Ti<sub>2</sub>CoGe<sub>2</sub> in P4/mbm, No. 127, (100) slab, 9.1 Å film / r2SCAN meta-GGA / work function: 4.01 eV
Ni<sub>2</sub>Pd<sub>2</sub>TiZrHfAs<sub>4</sub> in Pm, No. 6, neutral arsenic-site vacancy (V<sub>As</sub>) (7-fold site), 44-atom cell, from the pure elements / HSE06 hybrid DFT (remark: doubtful: it includes the strain energy of another functional's geometry) / defect formation enthalpy ΔH<sub>f</sub>: 3.47 eV
Sn<sub>6</sub>AuPdSb<sub>2</sub> in C2, No. 5 / r2SCAN+SOC (remark: doubtful) / average DOS within approximately ±0.2 eV of the Fermi level: 0.384 states/eV per atom
Ti3RuCoCu in P4mm / vdW-DF3-opt1 / average DOS within approximately ±0.4 eV of the Fermi level: 0.934 states/eV per atom
CoY<sub>3</sub> in Pnma, No. 62 / MS1 (remark: doubtful: it includes the strain energy of another functional's geometry) / ΔH<sub>f</sub>: -0.08 eV/atom
Au<sub>2</sub>YMg in P6<sub>3</sub>/mmc, No. 194, silver atom occupying a magnesium lattice site (Ag<sub>Mg</sub>), 1 in 8 / HSE06 hybrid DFT / average DOS within approximately ±0.4 eV of the Fermi level: 0.452 states/eV per atom
Nb2RhCo in P4/mmm, (110) surface, 5.9 Å film / PET-OMat-S (machine-learned potential) / surface formation energy: 2.20 J/m²
AlCu<sub>2</sub>AgS<sub>4</sub> in I-42m, No. 121, cadmium atom occupying an aluminum lattice site (Cd<sub>Al</sub>), 1 in 4 / SOGGA11 / ΔE<sub>sub</sub>: 2.63 eV
AlSr<sub>2</sub>GeAs in P2<sub>1</sub>/m, No. 11 / DFT-LDA (remark: doubtful: it includes the strain energy of another functional's geometry) / ΔH<sub>f</sub>: -0.70 eV/atom
ScAlSe2Te in Imm2 / DFT (PBEsol) / crystallographic density D<sub>x</sub>: 4.757 g cm⁻³ / average nearest-neighbour interatomic distance: 2.628 angstrom / average distance d<sub>avg</sub> from Sc to the 6 nearest atoms: 2.730 angstrom / average distance d<sub>avg</sub> from Al to the 6 nearest atoms: 2.648 angstrom
Ta<sub>2</sub>TiSb in P4<sub>2</sub>/mmc, No. 131, magnesium atom occupying a titanium lattice site (Mg<sub>Ti</sub>), 1 in 8 / SevenNet-0 (machine-learned potential) / ΔE<sub>sub</sub>: 1.35 eV
Sn5Se5S in C2/m / HSE06 hybrid DFT (remark: doubtful: it includes the strain energy of another functional's geometry) / ΔH<sub>f</sub>: -0.34 eV/atom
ordered Hg<sub>0.5</sub>Zn<sub>0.5</sub>Se in Pmn2<sub>1</sub>, No. 31, neutral interstitial selenium (Se<sub>i</sub>), 32-atom cell / GW (G₀W₀@r2SCAN) / calculated largest gap near E<sub>F</sub>: 0.531 eV / calculated HOMO-LUMO energy gap ΔE<sub>HL</sub>: 0.531 eV
CuRu<sub>2</sub>NbTa<sub>2</sub> in P4mm, No. 99 / DFT (PBEsol) / volume per atom: 15.3 A^3/atom
Nb<sub>3</sub>Ta<sub>4</sub> in R-3m, No. 166 / DFT (PBEsol) / bulk modulus: 197 GPa
NbW3S7Te in P3m1 / HISS / average DOS within approximately ±0.4 eV of the Fermi level: 0.184 states/eV per atom